compound; symmetry; theory; volume [Å³ per atom]
CsSb2; C2/m; HSEsol; 38.8